Computed values

Compound; Symmetry; Theory; Result
Sr6Ir(CN2)2N3; P21212; r²SCAN; avg. spin mag. moment per Ir (own + induced) 1.88 Bohr magnetons
rhombohedral Gd1 O6 Rh1 Sr3; R-3c; r²SCAN; avg. spin mag. moment per Gd (own + induced) 7 Bohr magnetons
monoclinic Ag1 Ba1 F6 Zn1; C2; r²SCAN; avg. spin mag. moment per Ag (own + induced) 1 Bohr magnetons
rhombohedral F6 Rh1 Zn1; R-3; r²SCAN; avg. spin mag. moment per Rh (own + induced) 1 Bohr magnetons
GdCl2F; C2/c; r²SCAN; avg. spin mag. moment per Gd (own + induced) 7 Bohr magnetons
hexagonal Fr1 I3 V1; P63/mmc; r2SCAN+U+rVV10; avg. spin mag. moment per V (own + induced) 3 Bohr magnetons
cubic Mn1 Mo1 V2; Fm-3m; r²SCAN; "avg. spin mag. moment per V (own + induced) 0.91 Bohr magnetons; avg. spin mag. moment per Mn (own + induced) 2.31 Bohr magnetons"
tetragonal Fe3 Ti4 V1; P4/mmm; r²SCAN; avg. spin mag. moment per V (own + induced) 2.39 Bohr magnetons